Computed values

Calculations on ScGaO₃ [R3c] with PBE+rVV10L (remark: doubtful: it includes the strain energy of another functional's geometry) yield an energy of mixing from Sc2O3 and Ga2O3 in the R-3c structure of 27.86 meV/atom.